Computed values

formula & case & method & remark & lower limit of the base-10 logarithm of the rate of uptake on TiN(100) relative to that on SiO$_{2}$ at 250 °C & lower limit of the base-10 logarithm of the rate of uptake on TiN(100) relative to that on SiO$_{2}$ at 400 °C & lower limit of the base-10 logarithm of the rate of uptake on TiN(100) relative to that on SiO$_{2}$ at 550 °C & upper limit of the common logarithm of the ratio of the uptake rate on the (100) surface of TiN to that on SiO$_{2}$ at 250 °C & upper limit of the common logarithm of the ratio of the uptake rate on the (100) surface of TiN to that on SiO$_{2}$ at 400 °C & upper limit of the common logarithm of the ratio of the uptake rate on the (100) surface of TiN to that on SiO$_{2}$ at 550 °C \\
\hline
clean TiN(100) versus amorphous SiO$_{2}$ with a surface OH density of 4.1 per nm² & initial uptake of MoO2Br2 after the inhibitor acetylacetone (enol) (100 Pa; a full layer wherever it stays), precursor partial pressure 10 Pa & transition-state theory on optB88-vdW//r²SCAN+rVV10 (no better than guessing on published processes) & r2SCAN+rVV10 missed its lab check on sticking probabilities; first steps on ideal surfaces, not a film's selectivity; one patch of a glass that a learned potential made; the limits are for a further step that takes 1 s or no time; the slab has a lower form; this approach missed its lab check on selectivity; uptake on TiN(100) is rough & -11.2 & -11.6 & -11.9 & -1.8 & -1.6 & -1.5 \\